1. 2H-VSe$_2$: rVV10 (remark: without LO-TO splitting) maximum zone-center phonon frequency (no LO-TO splitting) 319 cm⁻¹
2. Ga$_2$Mg in R$\bar{3}$m: DFT (PBEsol) ρλ along the c-axis 12.10 10⁻¹⁶ Ω m²